{"formula": "RhCu2", "sg": "P-3m1", "case": "point defect Fe_{Rh}, 1 out of 9", "xc": "vdW-DF", "density of states within about 0.4 eV of the Fermi level [states/eV per atom]": 0.713, "largest spin moment on one atom [μB]": 2.803}
{"formula": "BaTiNiAs2", "sg": "I-4m2", "xc": "r2SCANh", "theoretical widest gap near the Fermi level [eV]": 0.450, "theoretical gap between filled and empty levels [eV]": 0.450}
{"formula": "Sr4Sb2O", "sg": "I4mm", "xc": "PBEsol", "lowest optical phonon at the zone centre (negative if imaginary) [cm⁻¹]": 65.85}
{"formula": "Ni2SnTe2", "sg": "P63/mmc", "xc": "rev-vdW-DF2", "density of states within about 0.2 eV of the Fermi level [states/eV per atom]": 0.638}
{"formula": "LiPd2", "sg": "Fd-3m", "case": "Ag substituting for Li, 1 in 8", "xc": "PBEsol", "substitution energy [eV]": 0.9}
{"formula": "Hf4S3Se5", "sg": "Pm", "case": "point defect V_{Se}× (site 2 of 5), calculated in a cell of 24 atoms", "xc": "MS0", "remark": "doubtful: the moment doesn't fit the electron count, so bands are partly filled on this k-mesh", "net spin moment of the cell [μB]": 1.776, "largest spin moment on one atom [μB]": 0.261}
{"formula": "Cs3Bi3S3Te2Se", "sg": "Cm", "xc": "r2SCAN", "elastic Debye temperature [K]": 175.3}
{"formula": "Sr2Au5Al5", "sg": "Pmmm", "xc": "HSEsol", "density of states within about 0.4 eV of the Fermi level [states/eV per atom]": 0.315}
{"formula": "ZrTaSi", "sg": "P4/nmm", "xc": "r2SCAN", "volume [Å³/atom]": 18}
{"formula": "K2MnHgCl6", "sg": "P-1", "xc": "HSE06", "remark": "not the ground state", "mean electron effective mass [m_e]": 0.58}
{"formula": "LaMnIn5", "sg": "P4/mmm", "case": "point defect La_{Mn}×, calculated in a cell of 28 atoms", "xc": "HSE06", "density of states within about 0.4 eV of the Fermi level [states/eV per atom]": 0.416, "spin polarisation near the Fermi level [%]": -1.75, "net spin moment of the cell [μB]": 12.1, "largest spin moment on one atom [μB]": 4.293}
{"formula": "K2HSBr", "sg": "P21/m", "case": "point defect Ne_{i}×, 40-atom cell, chemical potentials of the pure elements", "xc": "PBEsol", "formation energy [eV]": 0.5}
{"formula": "Cs2K2CdAs2", "sg": "R-3m", "xc": "PBEsol", "remark": "doubtful", "mean electronic relative permittivity": 5.421, "long-wavelength refractive index (mean over directions)": 2.328}
{"formula": "Ba2InGaO5", "sg": "Ima2", "xc": "PBEsol", "lattice constant a [Å]": 15.44, "lattice constant b [Å]": 6.120, "lattice constant c [Å]": 5.916, "density [g/cm³]": 6.407, "mean distance to the nearest neighbour [Å]": 2.106, "mean distance from Ba to its 9 nearest neighbours [Å]": 2.867}
{"formula": "V2CdBr6", "case": "atomically thin sheet", "xc": "r2SCAN", "lattice constant a [Å]": 3.876, "lattice constant b [Å]": 20.25, "height between the outermost atoms [Å]": 3.086}
{"formula": "Ag4SbSe4 (110) surface", "sg": "C2/m", "case": "14.7 Å thick", "xc": "rMS-RPBEl", "remark": "doubtful: it includes the strain energy of another functional's geometry", "surface energy [J/m2]": 0.0}
{"formula": "Au2ZnAl2 (010) surface", "sg": "Pmmn", "case": "10.8 Å thick", "xc": "HSE06", "theoretical band gap [eV]": 0.0}
{"formula": "CdInGaO4", "sg": "Cm", "case": "point defect F_{O} (next to 2 Cd, 1 Ga and 1 In), 1 out of 16", "xc": "MS-PBEl", "theoretical widest gap near the Fermi level [eV]": 0.397, "theoretical gap between filled and empty levels [eV]": 0.000}
{"formula": "MnCo2CuN", "sg": "P2/m", "case": "point defect Ag_{Cu}, 1 out of 6", "xc": "PBEsol+DMFT", "largest lasting moment of a d shell in the paramagnet [μB]": 2.973, "largest instantaneous moment of a d shell [μB]": 3.265}
{"formula": "PtNi3Al6", "sg": "P3m1", "xc": "EAM (force field)", "bulk modulus [GPa]": 82}
{"formula": "In2Ga2Al3N7", "sg": "R3m", "case": "point defect V_{N}× (site 4 of 7), 42-atom cell, chemical potentials of the pure elements", "xc": "PBEsol", "formation energy [eV]": 1.6}
{"formula": "La2Zn4Ga3Sn", "sg": "C222", "xc": "SOGGA", "density of states within about 0.4 eV of the Fermi level [states/eV per atom]": 0.280}
{"formula": "Cs2MnF5", "sg": "P4/mmm", "xc": "r2SCAN+rVV10", "remark": "not the ground state", "largest spin moment on one atom [μB]": 3.435}
{"formula": "SrMgInAl2", "sg": "Imm2", "case": "point defect O_{i}×, calculated in a cell of 25 atoms", "xc": "r2SCAN", "density of states within about 0.4 eV of the Fermi level [states/eV per atom]": 0.262}
{"formula": "Cu3AuInSb", "sg": "R3m", "xc": "LDA", "remark": "doubtful: it includes the strain energy of another functional's geometry", "formation energy [eV/atom]": 0.1}
{"formula": "LiNbO3-type MgTiO3", "sg": "R3c", "case": "Cd substituting for Ti, 1 in 8", "xc": "PBEsol", "net spin moment of the cell [μB]": 1.999, "largest spin moment on one atom [μB]": 0.241, "median energy of the optical transitions [eV]": 0.903}
{"formula": "InHBr (001) surface", "sg": "C2/m", "case": "17.9 Å thick", "xc": "rev-vdW-DF2", "electron affinity [eV]": 3.2}
{"formula": "Pd4NiCuSn2", "sg": "Pmmm", "xc": "HSE06", "density of states within about 0.4 eV of the Fermi level [states/eV per atom]": 0.302}
{"formula": "Nb3CN2", "sg": "P-6m2", "case": "point defect O_{N} (site 2 of 3), 1 out of 16", "xc": "r2SCAN+D3(BJ)", "substitution energy [eV]": -1.9}
{"formula": "PtAu5", "sg": "Cmmm", "xc": "r2SCAN+SOC", "density of states within about 0.2 eV of the Fermi level [states/eV per atom]": 0.313}
{"formula": "BaZnSe2", "sg": "P42/m", "case": "Sb substituting for Zn, 1 in 8", "xc": "HLE16", "net spin moment of the cell [μB]": 0.981, "largest spin moment on one atom [μB]": 0.259}
{"formula": "Ta3MnRu2", "sg": "P4/mmm", "xc": "r2SCAN", "volume [Å³/atom]": 15}